Simulation summary

1. Rh₂V₅Ta (#115): DFT (LDA) (remark: doubtful: the average over energy may be far from the value at the Fermi level itself, and can even change the other way) near-Fermi-level density of states (DOS, window half-width ≈ 0.2 eV) 0.849 states/eV per atom